Calculated properties

We ran r2SCAN+rVV10 on a surface Cu atom (bonded to 7 Cu, and to Cl and Mo of the adsorbate; 0.1 Å above the adsorbate-free surface's top heavy atom; one of 4 alike) beside the adsorbed product of the step MoCl5 → MoCl4* + Cl* on adsorbate-free Cu(110) (areal coverage of 0.93 per square nanometer) (remark: the product may have lower forms) and found that its length of the shortest copper–copper bond is 2.47 Å, its longest Cu-Cu bond distance is 2.55 Å, its length of the Cu-Cl bond to the adsorbed species is 2.24 Å and its length of the Cu-Mo bond to the adsorbed species is 2.97 Å.